Simulation summary

* single Pd atom adsorbed at a close-packed step of Au(100): transition-state theory on r²SCAN+rVV10 (remark: this method missed its lab check on barriers) rate constant k(25 °C) per path for hops along the step's lower edge 7800 s⁻¹, rate constant k(100 °C) per path for hops along the step's lower edge 430000 s⁻¹, rate constant k(250 °C) per path for hops along the step's lower edge 4.2e+07 s⁻¹, rate constant k(400 °C) per path for hops along the step's lower edge 5.4e+08 s⁻¹